DFT results

Crystal	Symmetry	System	Method	Remark	net magnetic moment of the vacancy supercell relative to the pristine supercell [μ_B]
Cu$_2$CdSnTe$_2$S$_2$	Fmm2	neutral missing Cu atom (VCu)	DFT (r2SCAN)	-	0.00
NbIrSi	Pnma	neutral missing Nb atom (VNb)	DFT (r2SCAN)	-	0.00
Ba2Sc2O5	Ima2	neutral Ba vacancy	DFT (r2SCAN)	unsure	0.00
CaMnB$_2$O$_5$	P2$_1$/c	neutral missing O atom (VO)	r2SCAN+U	-	0.00